{"compound": "bare monoclinic ZrO2(-111)", "system": "reaction Zr* + 4 CH3OH(g) → Zr vacancy holding 4 H + Zr(OCH3)4(g) at a top Zr atom (originally bonded to 6 O), 1.33 nm² cell", "method": "HSE06-D3(BJ)//r2SCAN+rVV10", "remark": "r2SCAN+rVV10 missed its lab check on which materials etch", "overall reaction energy per atom removed [eV]": -0.31}
{"compound": "GaF₃(011̄2) surface at a six-coordinate site", "system": "reaction Ga* + 3 F* + 3 Hacac(g) → Ga vacancy + Ga(acac)3(g) + 3 HF(g) at a top Ga atom (originally bonded to 6 F), in-plane supercell area: 2.01 nm2", "method": "HSE06-D3(BJ)//r2SCAN+rVV10", "remark": "r2SCAN+rVV10 missed its lab check on which materials etch", "overall reaction energy per atom removed [eV]": 2.95}
{"compound": "YF₃(010) slab", "system": "reaction Y* + 3 F* + 2 SiI4(g) → Y vacancy + YFI2(g) + 2 SiFI3(g) at a top Y atom (originally bonded to 8 F), in-plane supercell area: 1.66 nm2", "method": "r2SCAN+rVV10", "remark": "this method missed its lab check on which materials etch", "overall reaction energy per atom removed [eV]": 5.53}
{"compound": "fluorinated anatase TiO₂(101) surface bearing 10.3 F per nm²", "system": "reaction Ti* + 4 F* + SiH4(g) → Ti vacancy + TiHF3(g) + SiH3F(g) at a top Ti atom (originally bonded to 4 O and 2 F), in-plane supercell area: 1.16 nm2", "method": "HSE06-D3(BJ)//r2SCAN+rVV10", "remark": "r2SCAN+rVV10 missed its lab check on which materials etch", "overall reaction energy per atom removed [eV]": 4.44}
{"compound": "fluorinated rutile SnO₂(110) slab with 9.3 surface F per nm²", "system": "reaction Sn* + 4 F* + 2 Htfac(g) → Sn vacancy + SnF2(tfac)2(g) + 2 HF(g) (tfac = trifluoroacetylacetonate) at a top Sn atom (originally bonded to 5 O and 1 F), in-plane supercell area: 1.29 nm2", "method": "ωB97M-V//r2SCAN+rVV10", "remark": "r2SCAN+rVV10 missed its lab check on which materials etch; sensitive to the slab's thickness", "overall reaction energy per atom removed [eV]": 5.02}
{"compound": "CoCl₂(101̄4) carrying one additional CoCl₂ formula unit", "system": "reaction Co* + 2 Cl* + DME(g) → CoCl2(DME)(g) (DME = 1,2-dimethoxyethane) at the added Co atom (originally bonded to 4 Cl), in-plane supercell area: 1.49 nm2", "method": "r2SCAN+rVV10", "remark": "not checked against measurements", "overall reaction energy per atom removed [eV]": -0.11}
{"compound": "LaCl₃(101̄0) slab", "system": "reaction La* + 3 Cl* + SMe2(g) → La vacancy + LaCl3(SMe2)(g) at a top La atom (originally bonded to 8 Cl), in-plane supercell area: 1.96 nm2", "method": "HSE06-D3(BJ)//r2SCAN+rVV10", "remark": "not checked against measurements", "overall reaction energy per atom removed [eV]": 3.98}
{"compound": "(011̄2) surface of α-AlF₃ at its hexacoordinate site", "system": "reaction Al* + 3 F* + CH3COOH(g) → Al vacancy + AlF2(CH3COO)(g) + HF(g) at a top Al atom (originally bonded to 6 F), in-plane supercell area: 1.92 nm2", "method": "ωB97M-V//r2SCAN+rVV10", "remark": "r2SCAN+rVV10 missed its lab check on which materials etch", "overall reaction energy per atom removed [eV]": 5.04}
{"compound": "β-PbF₂(111) surface", "system": "reaction Pb* + 2 F* + 2 SiH4(g) → Pb vacancy + PbH2(g) + 2 SiH3F(g) at a top Pb atom (originally bonded to 7 F), in-plane supercell area: 1.35 nm2", "method": "HSE06-D3(BJ)//r2SCAN+rVV10", "remark": "r2SCAN+rVV10 missed its lab check on which materials etch; may include a rearrangement of the surface; the vacancy's form may be peculiar to r2SCAN+rVV10", "overall reaction energy per atom removed [eV]": 2.98}
{"compound": "SnF₄ (bulk)", "space_group": "I4/mmm", "system": "etch reaction SnF4(s) + 3 HI(g) → SnFI3(g) + 3 HF(g)", "method": "r2SCAN+rVV10", "overall reaction energy per atom removed [eV]": 0.16}
{"compound": "β-ZrF₄(100) with one additional formula unit of ZrF₄", "system": "reaction Zr* + 4 F* + Htfac(g) → ZrF3(tfac)(g) + HF(g) (tfac = trifluoroacetylacetonate) at the added Zr atom (originally bonded to 6 F), in-plane supercell area: 1.54 nm2", "method": "RPBE//r2SCAN+rVV10", "remark": "r2SCAN+rVV10 missed its lab check on which materials etch", "overall reaction energy per atom removed [eV]": 0.01}
{"compound": "surface-chlorinated monoclinic HfO₂(1̄11) (Cl coverage: 9.2 atoms/nm²)", "system": "reaction Hf* + 4 Cl* + PF3(g) → Hf vacancy + HfCl4(PF3)(g) at a top Hf atom (originally bonded to 4 O and 3 Cl), in-plane supercell area: 1.31 nm2", "method": "r2SCAN+rVV10", "remark": "not checked against measurements; includes the strain of a crowded layer; may include a rearrangement of the surface", "overall reaction energy per atom removed [eV]": 1.18}